{"compound": "Te-doped polar orthorhombic Hf0.5Zr0.5O2 (Pca2₁) with Te on 3.12% of cation sites", "system": "zero external stress, random alloy modelled by one Zr16Hf15TeO64 SQS", "method": "r2SCAN+rVV10", "effective coordination number of Te": 4.7, "mean bond length of Te [Å]": 2.067, "effective coordination number of Hf": 6.8, "mean bond length of Hf [Å]": 2.134, "effective coordination number of Zr": 6.8, "mean bond length of Zr [Å]": 2.147}